* KRbLaYTe<sub>2</sub>S<sub>2</sub> in P2/m, no. 10: r2SCAN density 4.094 g/cm³, mean distance to the nearest neighbour 3.042 Å, lattice constant a 7.628 Å, lattice constant b 4.411 Å, lattice constant c 8.628 Å, β of the conventional cell 110.2 °
* CuSn<sub>2</sub> in Fm-3m, no. 225: r2SCAN density 7.522 g/cm³, mean distance to the nearest neighbour 2.784 Å, lattice constant a 6.429 Å, mean distance from the Cu site to its 8 nearest neighbours 2.784 Å
* Y<sub>2</sub>ZnPt<sub>3</sub> in R-3m, no. 166: PBEsol density 12.75 g/cm³, mean distance to the nearest neighbour 2.745 Å, lattice constant a 5.487 Å, lattice constant c 12.42 Å, mean distance from the Pt site to its 6 nearest neighbours 2.698 Å
* Zn<sub>3</sub>Cd<sub>2</sub>In<sub>2</sub>S<sub>8</sub> in F222, no. 22: r2SCAN density 4.335 g/cm³, mean distance to the nearest neighbour 2.366 Å, lattice constant a 10.98 Å, lattice constant b 11.16 Å, lattice constant c 11.34 Å, mean distance from Zn to its 4 nearest neighbours 2.365 Å
* Pb<sub>2</sub>HgZnTe<sub>4</sub> in Pmm2, no. 25: HSE06 density 6.261 g/cm³, mean distance to the nearest neighbour 2.845 Å, lattice constant a 4.695 Å, lattice constant b 9.386 Å, lattice constant c 7.166 Å, mean distance from the Pb site to its 4 nearest neighbours 3.141 Å
* CuZrSe<sub>2</sub> in P-3m1, no. 164: r2SCAN density 6.765 g/cm³, mean distance to the nearest neighbour 2.648 Å, lattice constant a 3.766 Å, lattice constant c 6.248 Å, mean distance from the Cu site to its 6 nearest neighbours 2.618 Å
* BaSrMgMoO6 in F-43m: r2SCAN density 5.718 g/cm³, mean distance to the nearest neighbour 2.118 Å, lattice constant a 8.002 Å, mean distance from Ba to its 12 nearest neighbours 2.830 Å, mean distance from Sr to its 12 nearest neighbours 2.830 Å
* TiB<sub>2</sub> in I4<sub>1</sub>/amd, no. 141: r2SCAN density 4.550 g/cm³, mean distance to the nearest neighbour 1.945 Å, lattice constant a 3.106 Å, lattice constant c 10.52 Å, mean distance from the Ti site to its 12 nearest neighbours 2.357 Å; vs expt.: TiB2 (AlB2 type (C32), P6/mmm): density = 4.53 g/cm³ (X-ray density)
* ordered Cd<sub>0.75</sub>Zn<sub>0.25</sub>Te in Pmm2, no. 25: HSE06 density 5.631 g/cm³, mean distance to the nearest neighbour 2.754 Å, lattice constant a 4.556 Å, lattice constant b 9.134 Å, lattice constant c 6.470 Å, mean distance from Te to its 4 nearest neighbours 2.798 Å
* ordered Sn<sub>0.1</sub>Si<sub>0.9</sub> in I-4, no. 82: PBEsol density 2.908 g/cm³, mean distance to the nearest neighbour 2.375 Å, lattice constant a 8.749 Å, lattice constant c 5.542 Å, mean distance from the Sn site to its 4 nearest neighbours 2.569 Å
* GaAl<sub>6</sub>Sb<sub>3</sub>As<sub>4</sub> in C2/m, no. 12: PBEsol density 5.245 g/cm³, mean distance to the nearest neighbour 2.627 Å, lattice constant a 12.75 Å, lattice constant b 3.765 Å, lattice constant c 11.84 Å, β of the conventional cell 92.53 °
* Ca<sub>4</sub>Au<sub>4</sub>AsP<sub>3</sub> in Imm2, no. 44: PBEsol density 7.484 g/cm³, mean distance to the nearest neighbour 2.668 Å, lattice constant a 4.275 Å, lattice constant b 15.67 Å, lattice constant c 7.393 Å, mean distance from As to its 3 nearest neighbours 2.527 Å